Simulation summary

monoclinic SrAlTaO5 in No. 15, (100) surface, against: GaN; HSE06, as a correction to r2SCAN (remark: about 0.5 eV less on a face of like energy); ionization energy (HSE06) 7.66 eV; HSE06 electron affinity 2.10 eV
rhombohedral BiZn6IO12 in No. 148, (11-20) surface; HSE06, as a correction to r2SCAN+rVV10; ionization energy (HSE06) 7.65 eV; HSE06 electron affinity 5.09 eV